First-principles data

Calculations on the Si_Mo defect in MoSi2 (I4/mmm, #139) with PBEsol + dilute-defect thermodynamics (remark: not checked against measurements; may not be converged with the cell's size) yield an apparent defect formation energy at 300 °C, stoichiometric composition of 3.79 eV, an E_f^eff (300 °C, 0.2 at.% excess Mo) of 8.79 eV and an E_f^eff (300 °C, 0.2 at.% excess Si) of 0.22 eV.
With r2SCAN + dilute-defect thermodynamics, we obtain for the V_Si defect in WSi2 (I4/mmm, #139) (remark: this method missed its lab check on diffusion in compounds; may not be converged with the cell's size) an apparent defect formation energy at 300 °C, stoichiometric composition of 2.01 eV, an E_f^eff (300 °C, 0.2 at.% excess Si) of 3.02 eV and an E_f^eff (300 °C, 0.2 at.% excess W) of 0.27 eV.